formula & symmetry & system & functional & remark & result \\
\hline
CHfNZr & P3m1 & neutral antisite hafnium on the zirconium sublattice, 36-atom cell & DFT (PBEsol) & - & near-Fermi-level density of states (DOS, window half-width ≈ 0.4 eV) 0.312 states/eV per atom \\
theta-NTa & P$\bar{6}$m2 & - & DFT-LDA & - & near-Fermi-level density of states (DOS, window half-width ≈ 0.4 eV) 0.064 states/eV per atom \\
F$_3$MgN$_3$PdPt$_2$ & Pm & - & DFT (PBE) & - & near-Fermi-level density of states (DOS, window half-width ≈ 0.4 eV) 0.361 states/eV per atom \\
CoGeNiSi$_3$ & R3m & - & AM05 & - & near-Fermi-level density of states (DOS, window half-width ≈ 0.4 eV) 0.247 states/eV per atom \\
In & Fm-3m & - & DFT-LDA & - & near-Fermi-level density of states (DOS, window half-width ≈ 0.4 eV) 0.433 states/eV per atom \\
RbAu5 & P6/mmm & - & DFT-LDA & doubtful & near-Fermi-level density of states (DOS, window half-width ≈ 0.4 eV) 0.223 states/eV per atom \\
CoNiSn$_4$ & P4/mmm & silver on the nickel site, 1 in 4 & DFT (PBEsol) & - & near-Fermi-level density of states (DOS, window half-width ≈ 0.4 eV) 0.450 states/eV per atom \\
B$_2$ReTi$_2$ & P4/mbm & chromium on the rhenium site, 1 in 6 & DFT (PBEsol) & - & near-Fermi-level density of states (DOS, window half-width ≈ 0.4 eV) 0.333 states/eV per atom \\
pyrite-type RhSe$_2$ & - & - & DFT (PBE) & - & near-Fermi-level density of states (DOS, window half-width ≈ 0.4 eV) 0.666 states/eV per atom \\
In$_6$PSb$_5$ & P$\bar{3}$m1 & tin on the antimony site (site 2 of 3), 20% Sn & DFT (PBE) & doubtful: the k-mesh, or the interpolation on it, may be too coarse & near-Fermi-level density of states (DOS, window half-width ≈ 0.4 eV) 0.557 states/eV per atom \\
Co$_3$GdNi$_2$ & P6/mmm & - & DFT (PBEsol) & - & near-Fermi-level density of states (DOS, window half-width ≈ 0.4 eV) 1.311 states/eV per atom; electron spin polarization in an energy window around E$_F$ -54.76 %; highest spin magnetic moment among all atomic sites 6.672 μB; mixing energy relative to GdCo$_5$ and GdNi$_5$ in the P6/mmm structure 6.832 meV atom⁻¹ \\
BInP$_2$ & R3m & lead on the indium site, 1 in 7 & r2SCAN meta-GGA & - & near-Fermi-level density of states (DOS, window half-width ≈ 0.4 eV) 0.134 states/eV per atom \\
1T-Se$_2$Ti & P$\bar{3}$m1 & tin on the titanium site, 1 in 9 & r2SCAN+D3(BJ) & - & near-Fermi-level density of states (DOS, window half-width ≈ 0.4 eV) 0.274 states/eV per atom \\
Au$_5$CuSn$_6$ & P$\bar{3}$m1 & zinc on the gold site (site 2 of 3), 20% Zn & PBE+SOC & - & near-Fermi-level density of states (DOS, window half-width ≈ 0.4 eV) 0.364 states/eV per atom \\
CdGe$_2$Li$_2$Si & R3m & zinc on the lithium site (site 2 of 2), 1 in 8 & optB88-vdW & - & near-Fermi-level density of states (DOS, window half-width ≈ 0.4 eV) 0.237 states/eV per atom \\
CuS$_2$ & Pa$\bar{3}$ & - & r2SCAN+D4 & - & near-Fermi-level density of states (DOS, window half-width ≈ 0.4 eV) 0.498 states/eV per atom \\
Ge$_3$Ta$_5$ & Fmmm & - & r2SCAN+rVV10 & - & near-Fermi-level density of states (DOS, window half-width ≈ 0.4 eV) 0.351 states/eV per atom \\
post-perovskite CaIrO$_3$ & - & neutral oxygen vacancy (5-fold site), 30-atom cell & DFT (PBEsol) & - & near-Fermi-level density of states (DOS, window half-width ≈ 0.4 eV) 0.507 states/eV per atom \\
MoN$_2$Ti & C2/m & neutral nitrogen vacancy (next to 4 Mo and 2 Ti), 32-atom cell & r2SCAN meta-GGA & - & near-Fermi-level density of states (DOS, window half-width ≈ 0.4 eV) 0.395 states/eV per atom \\
LaRu2Al2B & P4/mmm & - & DFT-LDA & - & near-Fermi-level density of states (DOS, window half-width ≈ 0.4 eV) 0.411 states/eV per atom \\
SiMoN2 & P3m1 & - & DFT (PBE) & - & near-Fermi-level density of states (DOS, window half-width ≈ 0.4 eV) 0.132 states/eV per atom \\
NW & P6$_3$/mmc & tantalum on the tungsten site (site 2 of 2), 1 in 16 & optB88-vdW & - & near-Fermi-level density of states (DOS, window half-width ≈ 0.4 eV) 0.342 states/eV per atom \\
orthorhombic TiNiSi & Pnma & - & MS2 & - & near-Fermi-level density of states (DOS, window half-width ≈ 0.4 eV) 0.493 states/eV per atom \\
MoS$_2$Se$_2$V & P3m1 & tungsten on the molybdenum site, 1 in 4 & DFT-LDA & - & near-Fermi-level density of states (DOS, window half-width ≈ 0.4 eV) 0.382 states/eV per atom; electron spin polarization in an energy window around E$_F$ -9.57 %; net spin magnetic moment per cell 1.774 μB; highest spin magnetic moment among all atomic sites 0.415 μB \\
Pd$_3$Si$_3$TaTi$_2$ & Amm2 & - & DFT (PBE) & - & near-Fermi-level density of states (DOS, window half-width ≈ 0.4 eV) 0.577 states/eV per atom \\
As$_2$PdPtSr & Cmme & silver on the platinum site, 1 in 6 & DFT (PBE) & - & near-Fermi-level density of states (DOS, window half-width ≈ 0.4 eV) 0.451 states/eV per atom \\
PdPtSi$_2$ & Pmn2$_1$ & neutral native silicon interstitial, 32-atom cell & DFT (PBE) & - & near-Fermi-level density of states (DOS, window half-width ≈ 0.4 eV) 0.315 states/eV per atom \\
SiTa$_2$ & I4/mcm & neutral tantalum vacancy, 24-atom cell & DFT (PBEsol) & - & near-Fermi-level density of states (DOS, window half-width ≈ 0.4 eV) 0.582 states/eV per atom \\
Al$_2$CMo$_3$ & P4$_1$32 & neutral aluminum vacancy, 24-atom cell & DFT-LDA & - & near-Fermi-level density of states (DOS, window half-width ≈ 0.4 eV) 0.571 states/eV per atom \\
α-Sn & Fd$\bar{3}$m & substitutional silicon, 1 in 32 & optB88-vdW & doubtful & near-Fermi-level density of states (DOS, window half-width ≈ 0.4 eV) 0.102 states/eV per atom \\
SSiTh & I4/mmm & - & rev-vdW-DF2 & doubtful & near-Fermi-level density of states (DOS, window half-width ≈ 0.4 eV) 0.204 states/eV per atom \\
LaB6 & Pm-3m & N substituting for B, 1 in 24 & WC & - & near-Fermi-level density of states (DOS, window half-width ≈ 0.4 eV) 0.164 states/eV per atom \\